First-principles data

Calculations on RbAuSeS [Pmc21] with r2SCAN meta-GGA yield a mean bond length at the Se site for 2-fold coordination of 2.475 Å.
With rVV10, we obtain for Ge2STe2Se [Cm] a mean bond length at the Se site for 2-fold coordination of 2.454 Å and a mean bond length at the Te site for 2-fold coordination of 2.643 Å.
With r2SCAN+D3(BJ), we obtain for P8Se3S [Cm] a mean bond length at the Se site for 2-fold coordination of 2.315 Å and a mean bond length at the S site for 2-fold coordination of 2.170 Å.
Calculations on Hg6Se5S [C2] with r2SCAN+D3(BJ) yield a mean bond length at the Se site for 2-fold coordination of 2.513 Å and a mean bond length at the S site for 2-fold coordination of 2.399 Å.